DFT results

r2SCAN+SOC predicts that p-type conduction in WSe₂ [P-6m2] (remark: The undoped crystal's own electrons and holes change the coefficient by 10 μV/K or more up to 10¹⁸ per cm³ at 900 K, and the second set's often at heavier doping and lower temperature too. Those values hang on the gap, and on giving electrons and holes the same relaxation time. r2SCAN usually makes a gap too narrow. HSE06 gives these bands a gap of 1.46 eV) has a Seebeck coefficient α for a doping density of 1e+18/cm³ at 600 K of 623 μV/K, a Seebeck coefficient α for a doping density of 1e+19/cm³ at 600 K of 425 μV/K, a Seebeck coefficient α for a doping density of 1e+20/cm³ at 600 K of 235 μV/K and a Seebeck coefficient α for a doping density of 1e+21/cm³ at 600 K of 74 μV/K.
HSE06+SOC gives electrons in Ba(BF4)F [Pmn21] a Seebeck coefficient α for a doping density of 1e+18/cm³ at 600 K of -515 μV/K, a Seebeck coefficient α for a doping density of 1e+19/cm³ at 600 K of -318 μV/K, a Seebeck coefficient α for a doping density of 1e+20/cm³ at 600 K of -140 μV/K and a Seebeck coefficient α for a doping density of 1e+21/cm³ at 600 K of -47 μV/K.
HSE06+SOC gives p-type conduction in Li₃As [P6₃/mmc] a Seebeck coefficient α for a doping density of 1e+18/cm³ at 600 K of 572 μV/K, a Seebeck coefficient α for a doping density of 1e+19/cm³ at 600 K of 376 μV/K, a Seebeck coefficient α for a doping density of 1e+20/cm³ at 600 K of 204 μV/K and a Seebeck coefficient α for a doping density of 1e+21/cm³ at 600 K of 84 μV/K.
r2SCAN+SOC predicts that electron transport in Ga₂Se₂S [Cc] has a Seebeck coefficient α for a doping density of 1e+18/cm³ at 600 K of -396 μV/K, a Seebeck coefficient α for a doping density of 1e+19/cm³ at 600 K of -207 μV/K and a Seebeck coefficient α for a doping density of 1e+20/cm³ at 600 K of -76 μV/K.